Computed values

At the r²SCAN+rVV10 level, one HF molecule in amorphous GeS2 (at one cell's bottleneck, centred 2.37 Å from the nearest atom of the undisturbed glass, closest contact H to S 2.02 Å) (remark: not checked against measurements; a learned potential made the glass) shows an activation energy of permeability (peak of the lowest-barrier path across the glass, gas-phase reference) of -0.11 eV, an energy barrier for diffusion along the easiest path through the glass (highest point minus lowest-energy site) of 0.38 eV and a ZPVE contribution to the permeation energy barrier of 0.05 eV.

According to r²SCAN on r²SCAN+rVV10 geometries, one Ne atom in MgSiO3 in the amorphous state (at one cell's bottleneck, in a ring of 4 Mg, 1 Si and 5 O atoms, centred 2.02 Å from the nearest atom of the undisturbed glass, closest contact Ne to Mg 2.27 Å) (remark: not checked against measurements; a learned potential made the glass; bonds of the glass change; counted from a lower form of the glass) has an activation energy of permeability (peak of the lowest-barrier path across the glass, gas-phase reference) of 1.43 eV and an energy barrier for diffusion along the easiest path through the glass (highest point minus lowest-energy site) of 1.46 eV.

At the PBE0-D3(BJ) on r²SCAN+rVV10 geometries level, one CO molecule in amorphous As2Se3 (remark: not checked against measurements; a learned potential made the glass; in some cells a lower path may be missing, or one of the path's saddles is unconfirmed, so the barrier may be too low) shows a median activation energy of permeability for 5 model cells (peak of the lowest-barrier path across the glass, gas-phase reference) of 0.73 eV and a median diffusion activation energy E_D (5 cells, maximum along the most favourable pathway through the glass, measured from the most stable site) of 0.91 eV.

According to PBE0-D3(BJ) on r²SCAN+rVV10 geometries, one H2 molecule in La2Si2O7 in the amorphous state (at one cell's bottleneck, in a ring of 2 La, 3 Si and 5 O atoms, centred 0.85 Å from the nearest atom of the undisturbed glass, closest contact H to O 2.03 Å) (remark: not checked against measurements; a learned potential made the glass; bonds of the glass change) has an activation energy of permeability (peak of the lowest-barrier path across the glass, gas-phase reference) of 0.86 eV and an energy barrier for diffusion along the easiest path through the glass (highest point minus lowest-energy site) of 1.02 eV.